r2SCAN+rVV10 gives the reaction C11H19O2* + H2O → Hthd + OH* at a full inhibitor layer of 2,2,6,6-tetramethyl-3,5-heptanedione (enol) (bound by Hthd → C11H19O2* + ½ H2; 1.9 per nm²) on bare Ru(0001) surface (1.57 nm² of surface per supercell) (remark: the reference surface relaxed to a lower form) a lower bound on the magnitude of the imaginary vibrational frequency at the transition state of 82 cm^-1 and a ZPE correction to the transition-state energy, relative to the separated reactants of 0.07 eV.
r2SCAN+rVV10 predicts that the reaction O-H* + HfCp(NMe2)3 → O-Hf(C5H5)(NMe2)2* + HNMe2 (HfCp(NMe2)3 = (cyclopentadienyl)tris(dimethylamido)hafnium) on (0001)-oriented 4H-SiC whose topmost Si atoms each carry one OH (0.98 nm² of surface per supercell) (remark: on the hexagonally stacked one of this polytype's two terraces) has a lower bound on the magnitude of the imaginary vibrational frequency at the transition state of 525 cm^-1 and a ZPE correction to the transition-state energy, relative to the separated reactants of -0.01 eV.
r2SCAN+rVV10 predicts that the reaction O-H* + MoOCl4 → O-MoCl4(OH)* on a-Si2N2O surface with 1.7 NH2 nm⁻², 3.4 OH nm⁻² and 3.4 NH nm⁻² (1.18 nm² of surface per supercell) (remark: one patch of a glass that a learned potential made; the slab has a lower form) has a lower bound on the magnitude of the imaginary vibrational frequency at the transition state of 192 cm^-1.
r2SCAN+rVV10 gives the reaction C4H7O* + H2O → C4H8O + OH* at a full inhibitor layer of butanoic acid (bound by nPrCOOH → C4H7O* + O* + ½ H2; 4.0 per nm²) on bare W(110) surface (1.48 nm² of surface per supercell) a lower bound on the magnitude of the imaginary vibrational frequency at the transition state of 924 cm^-1 and a ZPE correction to the transition-state energy, relative to the separated reactants of -0.01 eV.
r2SCAN+rVV10 gives the reaction O-H* + Hf(OiPr)4 → O-Hf(OiPr)3* + iPrOH (Hf(OiPr)4 = tetraisopropoxohafnium) on amorphous Al2O3 film surface with an areal OH density of 7.2/nm² (2.22 nm² of surface per supercell) (remark: one patch of a glass that a learned potential made; the slab has a lower form) a lower bound on the magnitude of the imaginary vibrational frequency at the transition state of 643 cm^-1 and a ZPE correction to the transition-state energy, relative to the separated reactants of 0.01 eV.
r2SCAN+rVV10 predicts that the reaction Si(NCO)4 → Si(NCO)3* + NCO* on bare Cu(111) surface (0.88 nm² of surface per supercell) (remark: an unconfirmed saddle) has a lower bound on the magnitude of the imaginary vibrational frequency at the transition state of 163 cm^-1 and a ZPE correction to the transition-state energy, relative to the separated reactants of -0.05 eV.
r2SCAN+rVV10 gives the reaction Ru(Et-chd)* + H2 → Ru(H2)* + Et-chd (with the co-reactant's H-H bond parted) on amorphous Ta2O5 with 4.7 OH per nm², carrying the product of Ru(PhEt)(Et-chd) → RuC8H12* + C8H10* (and then C8H10 leaves to the gas) (1.27 nm² of surface per supercell) (remark: one patch of a glass that a learned potential made; the precursor's own reaction is doubtful; the slab has a lower form) a lower bound on the magnitude of the imaginary vibrational frequency at the transition state of 165 cm^-1 and a ZPE correction to the transition-state energy, relative to the separated reactants of 0.12 eV.
r2SCAN+rVV10 gives the reaction C3H9Si* + H2 → C3H10Si + H* at a full inhibitor layer of (diethylamino)trimethylsilane (bound by SiMe3(NEt2) → C4H10N* + SiC3H9*; 1.3 per nm²) on bare Mo(110) surface (1.54 nm² of surface per supercell) (remark: the saddle may be that of another motion) a lower bound on the magnitude of the imaginary vibrational frequency at the transition state of 272 cm^-1 and a ZPE correction to the transition-state energy, relative to the separated reactants of 0.11 eV.
r2SCAN+rVV10 predicts that the reaction C10H23OSi* + H* → C10H24OSi at a full inhibitor layer of (dimethylamino)dimethyl(octyl)silane (bound by SiMe2(nOct)(NMe2) + H* → SiC10H23* + C2H7N; 2.8 per nm²) on amorphous SiO2 film surface with an areal OH density of 4.1/nm² (1.45 nm² of surface per supercell) (remark: an unconfirmed saddle; one patch of a glass that a learned potential made; the slab has a lower form) has a lower bound on the magnitude of the imaginary vibrational frequency at the transition state of 45 cm^-1.
r2SCAN+rVV10 gives the reaction SiMe3(NMe2) → SiMe3* + NMe2* (SiMe3(NMe2) = (dimethylamino)trimethylsilane) on bare Ta(110) surface (1.23 nm² of surface per supercell) (remark: an unconfirmed saddle) a lower bound on the magnitude of the imaginary vibrational frequency at the transition state of 88 cm^-1.